Simulation summary

Crystal	Symmetry	Case	Theory	Remark	Result
gas-phase reaction HfI4 + SiH(OSiH3)3 → Hf(Si(OSiH3)3)I3 + HI	-	second reactant: a molecular model of a hydride; surface modeled: silica	transition-state theory with Eckart tunneling on PBE0-D3(BJ)//ωB97X-D3(BJ)	not checked against measurements; another of the model's groups binds in the highest saddle, which may lie too low	log10 k at 100 °C (high-pressure limit, k in cm³ molecule⁻¹ s⁻¹) -39.5; log10 k at 200 °C (high-pressure limit, k in cm³ molecule⁻¹ s⁻¹) -34.4; log10 k at 300 °C (high-pressure limit, k in cm³ molecule⁻¹ s⁻¹) -31.0; log10 k at 400 °C (high-pressure limit, k in cm³ molecule⁻¹ s⁻¹) -28.6
zinc-blende SiGe	F-43m	interstitial Ge, an ordered alloy, charge +1, spin 1/2, about Cs symmetry, nucleus: Ge with 4 Ge at 2.44 to 2.60 Å and 1 Si at 2.47 Å, part of the defect, 2.47 Å from the atom with the most spin	HSE06	this charge is never the stable one; the isotropic part lacks core polarization	⁷³Ge hyperfine principal value A1 (ordered by increasing magnitude) -31.3 MHz; ⁷³Ge A-tensor principal component (second largest in magnitude) -31.7 MHz; ⁷³Ge A-tensor eigenvalue of largest magnitude -36.4 MHz
non-crystalline In-Zn oxide of metal composition In:Zn = 1:3	-	Zn atom (neighbours O at 1.82, 1.84 and 1.96 Å; nearest metal Zn at 2.68 Å; 2.73 Å from the defect) at an O vacancy (charge +2; the missing O was bonded to 1 In and 3 Zn; nearest metals In at 2.1 Å, Zn at 2.3 Å, Zn at 2.7 Å, Zn at 3.1 Å and Zn at 3.2 Å)	LAK ΔSCF on r2SCAN geometries	not checked against measurements; a learned potential made the glass; without the cell's charged background, about 0.2 eV higher per unit of positive charge	Zn 2p core-level binding energy shift relative to the Zn average in the defect-free film 0.59 eV
layered perovskite Sr2TiO4 (Ruddlesden-Popper) with 1 La in place of Sr and 1 Sc in place of Ti for every 4 formula units	-	relaxed to zero stress, lowest-energy configuration sampled, SG P1	r2SCAN+rVV10	not checked against measurements	mean distance between scandium and its coordinating neighbours 2.049 Å; shortest Sc bond length 2.017 Å; effective coordination number of Sc 5.9; Δr_max(Sc) from the ideal site 0.06 Å; Δr_max(O) from the ideal site 0.29 Å
Mg-Zr co-doped wurtzite AlN with 16.7% Mg and 16.7% Zr on the cation sites	-	(0001) film, -2% biaxial strain, one Al32Mg8Zr8N48 SQS	r2SCAN	not checked against measurements	static relative permittivity εr normal to c at constant strain 9.33; κ33 (static, fixed strain) 11.88
rhombohedral LiNbO3	R3c	substitutional indium on the niobium site (In(Nb))	DD-RSH-CAM	the carriers may be the host's own; a charge may not be stable; a further charge may be stable	max. stable charge state q 4 e
amorphous phase of Hf2Si2O5N2	-	reaction Si-N + H2O → Si-OH + H-N of one molecule with one Si-N bond, minimum encountered when sampling such bonds	PBE0-D3(BJ) on r2SCAN+rVV10 geometries	barely checked against measurements; a learned potential made the glass; probably about 0.2 eV too low, to judge by coupled cluster on molecules; the search is unsure in glasses with a metal	energy of the activated complex relative to the free gas and the bare glass -0.20 eV
the reaction Al(C2H5)2F* → Al(C2H5)F* + C2H5* on Al/Rh-terminated RhAl(110)	-	-	harmonic transition-state theory on RPBE//rev-vdW-DF2	-	decadic logarithm of the forward rate coefficient in s⁻¹ at 200 °C 12.2; decadic logarithm of the forward rate coefficient in s⁻¹ at 300 °C 12.4; decadic logarithm of the forward rate coefficient in s⁻¹ at 400 °C 12.5; log10 of the reverse reaction rate per site in s⁻¹ at unit coverages and 300 °C 8.9; log10 of the fraction of gas-phase collisions with the surface that lead to reaction at 300 °C -1.6
silylation channel of the gas-phase WOCl4 + SiHCl3 reaction leading to WO(SiCl3)Cl3 + HCl	-	-	transition-state theory with Eckart tunneling on ωB97M-V//ωB97X-D3(BJ)	not checked against measurements	log10 k at 100 °C (high-pressure limit, k in cm³ molecule⁻¹ s⁻¹) -37.4; log10 k at 200 °C (high-pressure limit, k in cm³ molecule⁻¹ s⁻¹) -32.7; log10 k at 300 °C (high-pressure limit, k in cm³ molecule⁻¹ s⁻¹) -29.6; log10 k at 400 °C (high-pressure limit, k in cm³ molecule⁻¹ s⁻¹) -27.4
gaseous BMe3(SMe2)	-	-	PBE0-D3(BJ)	-	d_B-C (central atom-ligand bond) 1.613 Å; d_B-S (central atom-ligand bond) 2.051 Å; IAO charge on the central B 0.09 e; QTAIM charge on the central B 1.88 e
SiH3F adsorbed on W(110)	-	-	detailed balance with unit sticking on rev-vdW-DF2	this method missed its lab check on binding energies	log10 of the desorption rate constant in s⁻¹ at 200 °C -12.1; log10 of the desorption rate constant in s⁻¹ at 300 °C -7.1; log10 of the desorption rate constant in s⁻¹ at 400 °C -3.6
lutetium-doped wurtzite AlN (33.3% of cation sites)	-	(0001) epitaxial film, biaxial strain of -3%, alloy modelled by one Al32Lu16N48 SQS, spatially uniform P reversal passing through hexagonal BN-like layers	HSE06 on r2SCAN+rVV10 geometries	-	calculated E_gap (at the transition state) 3.34 eV
dissociative (e,2e) reaction of gas-phase SbH leading to H⁺ and atomic Sb	-	-	ωB97M-V//ωB97X-D3(BJ)	not checked against measurements	thermodynamic threshold energy at 0 K 15.97 eV
polar orthorhombic Pca2₁ HfO2 with Al on an Hf site paired with a vacant O site at the 180° domain wall on (110)	-	with the tetragonal pattern reversed and the polar layers in register, charge +1, defect at (0, 0, 0) and (0.25, -0.25, 0.25) of the non-polar parent's cell, 3-fold O site, one defect per 73 Å² of wall	LDA on r2SCAN+rVV10 geometries	not checked against measurements; uncorrected for its images' field, which can attract the wall	binding energy of the defect to the domain wall, positive for attraction 0.711 eV; absolute energy difference between the two domains 0.000 eV
monoclinic HfO2	P21/c	missing oxygen atom (V(O)), charge -2, spin 1, on the O site with 4 Hf at a mean 2.20 Å, about C1 symmetry, nucleus: Hf with 7 O at 2.06 to 2.24 Å, 3.42 Å from the atom with the most spin	PBEsol on HSE06 geometries	the ground state is unsure	Voronoi spin population of the atom 0.028 electrons
added Ca atom in a-Si4O5N2	-	charge 0 e, most stable site in each amorphous cell, cell-averaged	HSE06 on r2SCAN geometries	not checked against measurements; a learned potential made the glass	formation energy with μ_Ca set to the energy of an isolated Ca atom -3.75 eV